First-principles data

Q: What does PBEsol give for AlIn4P2Sb3 [Cm]?
A: The energy relative to the composition-weighted average of In5P2Sb3 and Al5P2Sb3 in their Imm2 forms is 10.24 meV per atom.

Task: estimate the vdW-DF-C09 result for the (11-20) surface plane of V2IrC [P63/mmc, #194] (4.2 Å thick film).
Answer: DOS within ~0.2 eV of E_F 0.947 states/eV per atom

Task: estimate the r2SCAN+D3(BJ) result for a Co substitutional on Au (6-fold site) in ordered AuBr0.5I0.5 [Cmme, #67] (substitution level 1/16).
Answer: ΔE_sub 0.6 eV

Task: estimate the PBEsol result for a F substitutional on O (5-fold site) in La2Cu2O5 [Cm, #8] (substitution level 1/20).
Answer: DOS within ~0.4 eV of E_F 0.396 states/eV per atom, spin polarization ratio near the Fermi energy -17.64 %, total spin magnetic moment of the cell 1.763 μB and largest local magnetic moment (spin contribution) 0.303 μB